| crystal | space group | system | method | calculated band gap [eV] |
|---|---|---|---|---|
| CH₃N₃O₂Se | P1̄, triclinic | +1.6% (010) biaxial strain | HISS | 5.9 |
| LiNa₂AgO₂ | I4/mmm, tetragonal | - | r²SCAN | 2.3 |